Computed values

Task: estimate the HSE06 hybrid DFT result for ordered Sn$_{0.4}$Si$_{0.5}$Ge$_{0.1}$ (space group No. 44).
Answer: formation energy 0.15 eV per atom

Task: estimate the DFT (PBEsol) result for ordered InP$_{0.8}$Sb$_{0.2}$ (space group No. 8) (ε_[100] = +3%, uniaxial).
Answer: volume 27.4 Å³ per atom